First-principles data

According to HSE06-D3(BJ)//r2SCAN+rVV10, the reaction O-[C5H15N2Si]* + Hf(NMe2)4 → O-Hf(NMe2)3* + [C5H15N2Si]NMe2 (Hf(NMe2)4 = tetrakis(dimethylamido)hafnium) at a full inhibitor layer of tris(dimethylamino)(methyl)silane (bound by SiMe(NMe2)3 + H* → SiC5H15N2* + C2H7N; 1.4 per nm²), less one molecule per cell, on amorphous SiO2 with 4.1×10¹⁴ OH/cm² (1.45 nm² supercell) (remark: not checked against measurements; one patch of a glass that a learned potential made; the slab has a lower form) has an apparent activation energy relative to the separated reactants of 0.59 eV, an activation energy from the adsorbed state of 1.92 eV, a reaction energy before product desorption, relative to the separated reactants of -0.24 eV and a reaction energy between isolated reactants and isolated products of -0.22 eV. According to rev-vdW-DF2//r2SCAN+rVV10, the reaction [C2H5S]* + HfCp(NMe2)3 → NMe2* + [C2H5S]Hf(C5H5)(NMe2)2 (HfCp(NMe2)3 = (cyclopentadienyl)tris(dimethylamido)hafnium) at a full inhibitor layer of diethyl sulfide (bound by Et2S → C2H5S* + C2H5*; 2.7 per nm²) on bare W(110) surface (1.48 nm² supercell) (remark: not checked against measurements; from a constrained structure, not a true saddle) has an apparent activation energy relative to the separated reactants of 2.21 eV and an activation energy from the adsorbed state of 2.84 eV. At the r2SCAN+rVV10 level, the reaction [CH3S]* + HfCp(NMe2)3 → NMe2* + [CH3S]Hf(C5H5)(NMe2)2 (HfCp(NMe2)3 = (cyclopentadienyl)tris(dimethylamido)hafnium) at a full inhibitor layer of methanethiol (bound by MeSH + OH* → CH3S* + H2O; 3.3 per nm²) on amorphous HfO2 with 6.7 OH per nm² (1.19 nm² cell) (remark: not checked against measurements; from a constrained structure, not a true saddle; one patch of a glass that a learned potential made; the true top may be higher) shows an apparent activation energy relative to the separated reactants of -0.43 eV and an activation energy from the adsorbed state of 0.59 eV. According to HSE06-D3(BJ)//r2SCAN+rVV10, the reaction MoF6 → MoF5* + F* at a full inhibitor layer of butylphosphonic acid (bound by BuPO3H2 + OH* → PC4H10O3* + H2O; 5.4 per nm²), less one molecule per cell, on amorphous Al2O3 with 7.2×10¹⁴ OH/cm² (1.11 nm² supercell) (remark: not checked against measurements; a higher saddle may lie on the way; an unconfirmed saddle; one patch of a glass that a learned potential made; the reference layer relaxed to a lower form; the slab has a lower form) has an apparent activation energy relative to the separated reactants of 0.44 eV, an activation energy from the adsorbed state of 1.34 eV and a change in transition-state energy due to the inhibitor (inhibited − uninhibited, most favorable site on each) of 2.31 eV. At the r2SCAN+rVV10 level, the reaction RuO4 → RuO3* + O* at a full inhibitor layer of butanethiol (bound by BuSH → C4H9S* + ½ H2; 5.7 per nm²) on bare Ru(0001) surface (1.57 nm² supercell) (remark: not checked against measurements; from a constrained structure, not a true saddle; the inhibitors move aside, over an unknown barrier; the top may be a constrained point on the way into the layer) shows an apparent activation energy relative to the separated reactants of 0.16 eV and a change in transition-state energy due to the inhibitor (inhibited − uninhibited, most favorable site on each) of 5.42 eV. At the r2SCAN+rVV10 level, the reaction [C8H17O3P]H* + RuO4 → [C8H17O3P]ORuO2(OH)* at a full inhibitor layer of octylphosphonic acid (bound by OctPO3H2 + NH2* → PC8H18O3* + NH3; 4.3 per nm²), less one molecule per cell, on a-Si3N4 with 4.3 NH2/nm² and 4.3 NH/nm² (1.16 nm² supercell) (remark: not checked against measurements; an unconfirmed saddle; its edge-sharing tetrahedra may be unusually reactive; one patch of a glass that a learned potential made; the reference layer relaxed to a lower form; the slab has a lower form) shows an apparent activation energy relative to the separated reactants of 0.63 eV and an activation energy from the adsorbed state of 1.04 eV. At the optB88-vdW//r2SCAN+rVV10 level, the reaction Ru(chd)(CO)3 → Ru(chd)(CO)2* + CO* (Ru(chd)(CO)3 = tricarbonyl(1,3-cyclohexadiene)ruthenium) at a full inhibitor layer of butylphosphonic acid (bound by BuPO3H2 → PC4H10O3* + ½ H2; 5.6 per nm²) on bare TiN(100) (1.78 nm² cell) (remark: not checked against measurements; a surface atom is drawn up, over an unknown barrier; from a constrained structure, not a true saddle; its electronic state is in doubt) shows an apparent activation energy relative to the separated reactants of 8.31 eV, an activation energy from the adsorbed state of 8.81 eV and a change in transition-state energy due to the inhibitor (inhibited − uninhibited, most favorable site on each) of 9.06 eV. At the r2SCAN on r2SCAN+rVV10 geometries level, the reaction Al-N + H2O → Al-OH + H-N of one molecule with one Al-N bond in amorphous Al3O3N (at one 1.87 Å bond picked for a low transition state, with the attacked Al bonded to 3 O and 1 N, and the leaving N to 4 Al at angles of 87°, 116° and 129° to the bond) (remark: barely checked against measurements; a learned potential made the glass; other bonds change too; probably about 0.2 eV too low, to judge by coupled cluster on molecules; the search is unsure in glasses with a metal; the attacked bond doesn't fully break) shows a transition-state energy relative to the gas-phase molecule and pristine glass of 0.56 eV.